DFT results

PET-MAD-S 1.6 (machine-learned potential) gives a neutral As vacancy (next to 3 Co, 1 Ni and 6 Si) in CoNiSi2As2 (R3m) (24-atom cell, from the pure elements) a formation energy of 0.41 eV.
SevenNet-l3i5 (machine-learned potential) predicts that the point defect V_Ti (q = 0) in B19 TiPt (32-atom cell, Ti-rich) has a formation energy of 2.08 eV.
r²SCAN+rVV10 gives the point defect V_Ti (q = 0) (site 1 of 2) in monoclinic HfTiN₂ (P2/m) (24-atom cell, from the pure elements) (remark: doubtful: it includes the strain energy of another functional's geometry) a formation energy of 2.32 eV.
PBEsol gives the point defect Nb_Ta (q = 0) in hexagonal TaNb₄N₅ (P6̄m2) (40-atom cell, from the pure elements) a formation energy of 0.01 eV.
PBE gives the point defect V_Cu (q = 0) in tetragonal Ba₂CuHgS₄ (P4/mmm) (32-atom cell, from the pure elements) (remark: doubtful: it includes the strain energy of another functional's geometry) a formation energy of 0.63 eV.
PET-MAD-S 1.6+D3(BJ) (machine-learned potential) gives the point defect Sᵢ (q = 0) in trigonal Zn₄SSe₂Te (P3m1) (32-atom cell, from the pure elements) a formation energy of 1.34 eV.
MACE-MPA-0 (machine-learned potential) predicts that a neutral O vacancy (next to 4 Zn) in MgZn2O3 (P31m) (36-atom cell, from the pure elements) has a formation energy of 4.38 eV.
LDA predicts that the point defect Gaᵢ (q = 0) in monoclinic Ga₂AlAs₂Sb (Cm) (36-atom cell, from the pure elements) (remark: doubtful: it includes the strain energy of another functional's geometry) has a formation energy of 1.11 eV.
PBE predicts that the point defect V_Ag (q = 0) (site 2 of 2) in tetragonal Ag₂AlGaTe₄ (I4̄) (32-atom cell, from the pure elements) (remark: doubtful) has a formation energy of 0.67 eV.
PET-MAD-S 1.6 (machine-learned potential) predicts that the point defect Hᵢ (q = 0) in hexagonal HfZrN₂ (P6̄m2) (36-atom cell, from the pure elements) has a formation energy of 0.56 eV.
PBE predicts that a neutral Mo-on-S antisite (next to 2 Mo and 1 W) in a sheet of W2MoS6 (27-atom cell, from the pure elements) (remark: doubtful: it includes the strain energy of another functional's geometry) has a formation energy of 5.29 eV.
PBEsol gives the point defect V_N (q = 0) (next to 2 Ti and 4 Zr) in monoclinic Zr₂Ti₃N₅ (C2/m) (30-atom cell, from the pure elements) a formation energy of 3.20 eV.